r2SCAN+rVV10 gives Pd5GeSb (space group P63cm) a D_calc of 10.89 g/cc, an energy relative to the most stable decomposition products of 34 meV/atom, a cohesive energy of 4.60 eV atom⁻¹ and a total DOS at the Fermi energy of 0.48 per eV per atom.
r2SCAN predicts that Pr3Al4Si6 (space group P-3m1) has a D_calc of 4.21 g/cc, an energy relative to the most stable decomposition products of 19 meV/atom and a total DOS at the Fermi energy of 0.29 per eV per atom.